Calculated properties

## K2NiBr6 in C2/m
r2SCAN+rVV10 results
largest local moment: 1.44 μB
magnetisation μ_0M: 0.00 T
energy change from FM to the most stable non-FM ordering: -197 meV per magnetic atom

## tetragonal Ba2PbCeO6 in #87
HSE06 results
theoretical smallest valence-to-conduction band separation at the same k-point: 3.76 eV

## rhombohedral TlSbF6 in #166
HSE06 results
formation energy per atom: -2.36 eV/atom

## orthorhombic RhBe2 in #63
r2SCAN results
magnetic moment: 0.00 μ_B/atom

## monoclinic MnFe2O4 in #12
r2SCAN+U results
density ρ: 4.93 g/cc
experiment: MnFe2O4 (spinel, Fd-3m): density 4.87 g/cm³ (X-ray density)

## NaFeW2O8 in P2/c
r2SCAN+U results
magnetic moment: 0.00 μ_B/atom

## trigonal Fe2Ga7N9 in #157
r2SCAN+rVV10 results
density ρ: 5.93 g/cc
energy relative to competing phases: 37 meV atom⁻¹
E_coh: 4.68 eV/atom

## tetragonal NpAs2 in #129
r2SCAN results
magnetic moment: 0.00 μ_B/atom

## orthorhombic Li4Sm3Sn4 in #71
r2SCAN results
density ρ: 6.20 g/cc
energy relative to competing phases: -18 meV atom⁻¹
D(E_F): 0.22 per eV per atom

## orthorhombic BaC4 in #63
r2SCAN results
density ρ: 4.09 g/cc
energy relative to competing phases: 231 meV atom⁻¹
E_coh: 6.40 eV/atom
D(E_F): 0.18 per eV per atom

## orthorhombic Rb2AgTaS4 in #70
PBE results
density ρ: 3.87 g/cc
energy relative to competing phases: -32 meV atom⁻¹
E_coh: 4.13 eV/atom

## tetragonal InNbO3 in #122
r2SCAN results
cell volume per atom: 15.1 A^3/atom